Calculated properties

## Ge₆SeTe₅ (Cm)
GW (G₀W₀@PBE) results
calculated VBM–CBM gap: 0.59 eV

## BiSbSTe₂ (R3m), +1% equibiaxial strain in (0001)
r²SCAN+D4 results
calculated VBM–CBM gap: 0.93 eV

## cubic perovskite barium titanate
PW91+U results
calculated VBM–CBM gap: 1.99 eV
measured: band gap = 3.41 eV (thermal gap from high-temperature equilibrium conductivity (above 600 C), conductivity minimum vs PO2)

## InGaAlN₃ (P3m1), -2.4% strain applied along the [0001] axis
HSE06@PBE results
calculated VBM–CBM gap: 2.10 eV

## BiSbSe2Te, sheet, +4% uniaxial strain along a shortest lattice vector, other dimensions held
DFT-PBEsol results
calculated VBM–CBM gap: 0.64 eV

## SrMgH₄ (P4/mmm)
DFT-HSE06 results
calculated VBM–CBM gap: 0.00 eV

## PdNiAgIn₂ (P3m1)
DFT-PBEsol results
calculated VBM–CBM gap: 0.00 eV

## VI₂ (vanadium diiodide) (P-3m1)
HSEsol results
calculated VBM–CBM gap: 3.25 eV